Calculated properties

Within transition-state theory on ωB97M-V//r²SCAN+rVV10, H2 adsorbed on a full inhibitor layer of CF3COOH (bound by CF3COOH + OH* → C2O2F3* + H2O; 0.7 per nm²) on SiOCH model surface of methylated a-SiO₂ (2.8 Si-CH₃/nm², 1.4 OH/nm²) (1.45 nm² cell) (remark: r2SCAN+rVV10 missed its lab check on layers' densities and losses; one patch of a glass that a learned potential made; the slab may have a lower form) is found to have a Arrhenius activation energy of molecular desorption (250 °C) of 0.01 eV, a log10 of the rate constant of molecular desorption in s⁻¹ (150 °C) of 11.9, a log10 of the rate constant of molecular desorption in s⁻¹ (250 °C) of 11.9, a log10 of the rate constant of molecular desorption in s⁻¹ (350 °C) of 12.0 and a log10 of the rate constant of molecular desorption in s⁻¹ (450 °C) of 11.9.